Simulation summary

When K2NaAgO2 [P-4m2] is calculated with HSE (remark: doubtful: it includes the strain energy of another functional's geometry), the mixing energy relative to KNaO and KAgO in the P4/nmm structure is -4.052 meV atom⁻¹.